Calculated properties

When interstitial H in HgBe3Te4 in P-43m is calculated with the study of a defect in DD-RSH-CAM (with r2SCAN+rVV10's lattice and size correction), the EC − ED (DD-RSH-CAM) is 1.22 eV, the DD-RSH-CAM acceptor transition level of the defect relative to the valence band maximum is 0.73 eV, the DD-RSH-CAM depth of the defect's deepest level from the nearer band edge is 0.73 eV and the formation energy of interstitial H⁺ with the Fermi level at the valence band maximum (DD-RSH-CAM, H₂ gas reference) is 1.35 eV.
We ran the study of a defect in DD-RSH-CAM (with r2SCAN's lattice and size correction) on the Hᵢ defect in Ga₃RbO₅ in P2₁2₁2₁, #19 and found that its EC − ED (DD-RSH-CAM) is 0.81 eV, its DD-RSH-CAM acceptor transition level of the defect relative to the valence band maximum is 5.61 eV, its DD-RSH-CAM depth of the defect's deepest level from the nearer band edge is 0.81 eV and its formation energy of interstitial H⁺ with the Fermi level at the valence band maximum (DD-RSH-CAM, H₂ gas reference) is -4.14 eV.